Compound & Space group & System & Functional & Remark & Result \\
\hline
BaLu2O4 & Pnma & (101) surface, ending in Lu over BaO, from the bulk band edges & r2SCAN meta-GGA & - & IP 4.03 eV \\
hexagonal BN & - & Mg_B–N_B center & PBE0 & Mg_B–N_B(-2) has rearranged away from the named sites; some electrons of Mg_B–N_B(-2) may be the host's own; the host may rearrange around Mg_B–N_B(-2); the host may rearrange around N_B(-1) & association energy (Mg_B′ + N_B′ -> (Mg_B-N_B)′′, > 0 is attractive) 0.69 eV \\